Formula, Symmetry, Functional, Remark, Result
La6Be3Sc4Si3O24, I-43d, HSE06, -, "theoretical smallest direct band-gap energy E_g,dir 4.59 eV; theoretical E_g (with SOC) 4.57 eV; ρ_calc 5.14 g cm⁻³; energy above the convex hull of competing phases 95 meV/atom"
Ca10O26P6, #147, "derived from HSE06, and from the study of self-trapping (r2SCAN, with the carrier's self-interaction removed)", -, theoretical band gap minus the self-trapped hole level depth 1.88 eV
W3Ga, Pmma, r²SCAN, -, atomic volume 15.4 Å3/atom
Hf8PdAs4Te8, #166, r²SCAN, -, atomic volume 24.9 Å3/atom
AuAgBaGeS4, #5, r²SCAN, -, atomic volume 24.7 Å3/atom
Sn5Ag3P6, #217, a fit to the RPA's screening (on r2SCAN's bands), -, inverse screening length 1.23 Å⁻¹
OsSc2, #227, r²SCAN, the magnetic order is undecided, maximum atomic magnetic moment μ_max 0.06 μB; net magnetization 0.04 T; Fermi-level spin polarization magnitude 17 %
Os5Ti4Ge, #166, r²SCAN, -, net spin moment 0.00 Bohr magnetons per atom